[optB86b-vdW] RuPtNi2Al4 in P4mm, (110) surface, 10.6 Å film: electron work function = 4.93 eV
[r2SCAN+rVV10] L12 TiAl3(111) surface in Pm-3m, slab thickness = 6.8 Å: electron work function = 4.64 eV
[mBEEF] SrPt2CuSi2 in P-3m1, (10-10) surface, 14.4 Å film: electron work function = 4.50 eV
[vdW-DF2] MnNi5(100) surface in Cmmm, slab thickness = 7.0 Å: electron work function = 5.05 eV
[r2SCAN meta-GGA] MoPt4 in I4/mmm, (110) surface, 7.7 Å film: electron work function = 5.15 eV
[rVV10] NiBiTe(100) surface in Pmn2_1, slab thickness = 11.9 Å: electron work function = 4.70 eV
[rev-vdW-DF2] Ti2Nb5Mo(100) surface in I4/mmm, slab thickness = 6.8 Å: electron work function = 4.90 eV
[HSE06 hybrid DFT] MgAu6Zn5(001) surface in Immm, slab thickness = 13.1 Å: electron work function = 4.75 eV